formula & symmetry & functional & result & experimental value \\
\hline
monoclinic Cu$_{2}$InIrO$_{6}$ & #15 & r2SCAN+U & occupation n_5d per Ir atom 6.3; iridium 5d band centre (filled states only, valence band top at zero) -4.45 eV; occupation n_2p per O atom 4.9; oxygen 2p band centre (filled states only, valence band top at zero) -4.07 eV & - \\
monoclinic AgO$_{8}$ScSe$_{2}$ & #12 & r2SCAN shifted to the HSE06 gap & long-wavelength refractive index 1.77; ion-clamped dielectric constant 3.14; 589 nm refractive index 1.80; Δn(λ → ∞) 0.046; birefringence at a wavelength of 589 nm 0.050; Abbe number 39 & - \\
tetragonal CsGeI$_{4}$Tl & #107 & r2SCAN meta-GGA & r2SCAN gap without SOC 0.94 eV & - \\
CaCo2As2 & I4/mmm & r2SCAN meta-GGA & 400–700 nm absorption cross section per volume of a sphere in water in the small-particle limit 21 μm²/μm³; 700–1350 nm absorption cross section per volume of a sphere in water in the small-particle limit 7.4 μm²/μm³ & - \\
LaZrTaIr2 & I-4m2 & r2SCAN meta-GGA & N(E$_{F}$) including spin-orbit coupling 0.56 per eV per atom; E$_{coh}$ (SOC) 6.73 eV atom⁻¹ & - \\
TaVRu & I4mm & r2SCAN meta-GGA & B$_{0}$ 241 GPa & - \\
orthorhombic S$_{2}$Se$_{2}$SnZr & #31 & r2SCAN+rVV10 & average Bader volume of Zr 12.8 Å^3; average Bader volume of Sn 15.8 Å^3; average Bader volume of Se 30.9 Å^3; average Bader volume of S 29.7 Å^3 & - \\
NaMnCl3 & R-3 & r2SCAN+U & B$_{0}$ 31 GPa & - \\
Pt8Si & I4/mmm & r2SCAN meta-GGA & unscreened plasma energy of the conduction electrons 5.88 eV; minimum unscreened plasma energy over polarizations 5.69 eV; negative of the ratio of the real to the imaginary part of the permittivity at 633 nm 0.45; α$_{s}$ (opaque sample) 29 %; light transmittance τ$_{v}$ of a 10 nm layer 19 %; width of the hyperbolic frequency range 0.00 eV & - \\
TlAg2IF2 & P21/m & r2SCAN meta-GGA & occupation n_6s per Tl atom 1.7; thallium 6s band centre (filled states only, valence band top at zero) -3.76 eV; occupation n_6p per Tl atom 0.7; thallium 6p band centre (filled states only, valence band top at zero) -3.28 eV; occupation n_4d per Ag atom 9.9; silver 4d band centre (filled states only, valence band top at zero) -2.83 eV & - \\
tetragonal SrZn$_{11}$ & #141 & r2SCAN meta-GGA & average QTAIM charge of Sr 1.33 e; average QTAIM charge of Zn -0.12 e & - \\
RuAsO4 & I41md & r2SCAN meta-GGA & interband imaginary permittivity ε″ at 0.5 eV 1.6; interband imaginary permittivity ε″ at 0.75 eV 4.6; interband imaginary permittivity ε″ at 1 eV 6.2; interband imaginary permittivity ε″ at 1.25 eV 5.7; interband imaginary permittivity ε″ at 1.5 eV 15; interband imaginary permittivity ε″ at 2 eV 6.5 & - \\
EuGe2-type BaSi$_{2}$ & - & r2SCAN meta-GGA & theoretical bandgap 0.00 eV & BaSi2 (Pnma): band gap = 1.3 eV \\
monoclinic FeNa$_{4}$O$_{6}$Rh & #5 & r2SCAN+U & total magnetic moment per atom 0.25 μ_B/atom & - \\
cubic AlIrRhTi & #216 & r2SCAN meta-GGA & average QTAIM charge of Ti 1.57 e; average QTAIM charge of Rh -1.30 e; average QTAIM charge of Ir -2.29 e; average QTAIM charge of Al 2.02 e & - \\
tetragonal As$_{2}$BaCu$_{2}$ & #139 & r2SCAN meta-GGA & g(E$_{F}$) 0.48 per eV per atom & - \\